First-principles data

With r2SCAN, we obtain for Sc4TiO8 [Amm2] a theoretical bandgap of 3.82 eV.
With rev-vdW-DF2, we obtain for Si2CS2 [I-4m2] a formation energy of -0.41 eV/atom.
Calculations on TiGeWO6 [P1] with r2SCANh, of the electrons alone, at long wavelengths yield an optical anisotropy Δn of 0.228 and a refr. index of 2.436.
Calculations on Cd5Cs2Sb4 [Cmcm] with HSE06 (remark: without spin-orbit coupling) yield a theoretical bandgap of 0.26 eV.